DFT results

[PBEsol on HSE06 geometries] diamond cubic Si (space group Fd-3m), Cu on Si's site, charge +1, spin 1, about C3v symmetry, nucleus: Si with 4 Si at 2.35 to 2.36 Å, 3.85 Å from the atom with the most spin, mean of 6 alike (remark: the ground state is unsure; the isotropic part lacks core polarization): A_iso(²⁹Si) = -3.62 MHz, ²⁹Si anisotropic hyperfine parameter b (with A∥ = a + 2b) = -1.93 MHz